initially clean Al(110) with 1.1 O atoms added per nm², recoil ejection of AlO from the surface, kick along the outward normal to the group AlO as a whole with ligands that it shared with its neighbours, which has 6 Al-Al and 2 O-Al bonds to the surface and whose Al lies 0.43 Å below the highest atom, 0.90 nm² cell at 0 K by r²SCAN -> mean length of its Al-Al bonds to the surface before the kick 2.75 angstrom, mean length of its O–Al bonds with the surface prior to the kick 1.86 angstrom, d_Al–O (intragroup, before kick) 1.82 angstrom, initial net Bader charge of the group -1.16 e, initial Bader charge of the Al recoil atom 0.61 e, mean Bader charge on the bonded Al neighbors before the kick 0.21 e